First-principles data

Compound; Space group; System; observed; Theory; Average electron effective mass [m0]
NaSc2BiO6; R3; -; -; HLE17; 1.07
Pb3MgS4; P4/mmm; +1% biaxial strain in the (001) plane; -; r²SCAN; 0.18
alpha-germanium(II) selenide; -; -0.75% uniaxial strain along [010]; -; rev-vdW-DF2; 0.23
C2H10BN; P2_1/c; at 3 GPa; -; r2SCAN+rVV10; 0.88
Cu2Sb2O2SSe; P4mm; -; -; TASK; 0.28
Ba4CaTe5; R-3m; -; -; SCAN; 0.38
moganite (SiO2); C2/c; -; SiO2 (amorphous): electron mass 0.5 m_e (film, tunnelling effective mass, thermally grown thin oxide, Fowler-Nordheim tunnelling); MGGAC; 0.50
MgAlInS2Te2; C2; -; -; PBEsol; 0.24